Simulation summary

r2SCAN+rVV10 predicts that the band of the Hf-O stretch of O bonded to Hf and O (mixed with the bend of OH bonded to Hf and Si; 2 modes per cell) at the reacting site after the step O-HfCl3* + H2O2 → O-HfCl2(OOH)* + HCl (earlier: HfCl4 binds at O-H and loses Cl as HCl) on low-cristobalite SiO2(101) (single-silanol coverage: 4.9 nm⁻²) (supercell cross-section 1.6 nm²) (remark: the product may have lower forms) has a d_avg of the bonds involved in the stretching mode of 2.045 Å and a longitudinal interatomic force constant (Cartesian IFC) of the bond of 14.2 eV/Å².
r2SCAN+rVV10 predicts that the band of the O-H stretch of OH bonded to Ga (one mode per cell) at the reacting site after the step O-SiH2(NHtBu)* + H2O → O-SiH2(OH)* + tBuNH2 (earlier: SiH2(NHtBu)2 binds at O-H and loses NHtBu as tBuNH2) on amorphous InGaZnO4 slab bearing 6.9 OH per square nanometer of surface (supercell cross-section 1.2 nm²) (remark: one small patch, and a learned potential made the glass; the product may have lower forms) has a d_avg of the bonds involved in the stretching mode of 0.963 Å and a longitudinal interatomic force constant (Cartesian IFC) of the bond of 49.8 eV/Å².
rev-vdW-DF2 gives the band of the Ge-H stretch of GeH bonded to Ge and two Si (one mode per cell) at the reacting site after the step Ge2H6(g) → Ge2H5* + H* (at the two atoms of one dimer (bare Ge and bare Ge)) on otherwise H-covered Si(001)-2×1 (2.4 nm² cell) (remark: the product may have lower forms) a d_avg of the bonds involved in the stretching mode of 1.554 Å.
r2SCAN+rVV10 gives the band of the N-H stretch of weakly hydrogen-bonded NH bonded to Ru and Si (one mode per cell) at the reacting site after the step N-H* + Ru(EtCp)(dmpd) → N-Ru(EtCp)* + Hdmpd (dmpd = 2,4-dimethylpentadienyl) on β-Si3N4(0001) covered with NH2 (6.0 nm⁻²) and NH (6.0 nm⁻²) (supercell cross-section 1.5 nm²) (remark: the product may have lower forms) a d_avg of the bonds involved in the stretching mode of 1.012 Å, a longitudinal interatomic force constant (Cartesian IFC) of the bond of 41.6 eV/Å² and a d(H···N) of 2.35 Å.
r2SCAN+rVV10 predicts that the band of the symmetric Hf-O stretch of OH bonded to two Hf (mixed with the bend of OH bonded to two Hf; Hf-O stretch of OH bonded to two Hf; 2 modes per cell) at the reacting site before the step O-H* + O-HfCl3* → (O)2HfCl2* + HCl (earlier: HfCl4 binds at O-H and loses Cl as HCl) on hydroxylated m-HfO2(-111) with 2.3 terminal and 2.3 bridging OH groups per nm² (supercell cross-section 1.3 nm²) has a d_avg of the bonds involved in the stretching mode of 2.117 Å and a longitudinal interatomic force constant (Cartesian IFC) of the bond of 6.4 eV/Å².